Simulation summary

N12 run on intermetallic Au5CuBi4, slab model of the (110) surface, about 12 Å thick finished: electronic density of states near the Fermi level (within about 0.2 eV) = 0.502 states/eV per atom